First-principles data

Calculations on a 2D sheet of ordered PtS₀.₅Te₁.₅ (C2/m) (2L) with LDA yield an electron work function of 4.72 eV.
Calculations on a slab model of the (110) surface of intermetallic Ir₂ZnAl (around 13 angstroms thick, outermost iridium swapped out for scandium) with PBEsol yield an electron work function of 2.88 eV.
With r²SCAN, we obtain for the (10-11) surface of V3Cr2Al2 (R-3m) (14.3 Å film) (remark: doubtful) an electron work function of 4.28 eV.
Calculations on the (101) surface of MgSc4Ag (P4/mmm) (12.6 Å film) with PBEsol yield an electron work function of 3.21 eV.